Zn2TiSb [I-4m2, #119] was studied in DFT-LDA, where its density of electronic states g(E) within roughly 0.2 eV on either side of the Fermi level equals 0.512 states/eV per atom and its mean Fermi velocity ⟨v_F⟩ equals 3.794 10⁵ m/s.

pyrophyllite dehydroxylate (Al2Si4O11) was studied in HSE06+D3(BJ), where its computed electronic band gap equals 6.18 eV.

Within BEEF-vdW, ordered In0.8Ga0.2Sb [I-4, #82] is found to have a formation energy from the elements of -0.12 eV/atom.

HfPt2S6 [R-3] was studied in rev-vdW-DF2, where its bulk elastic modulus equals 40 GPa.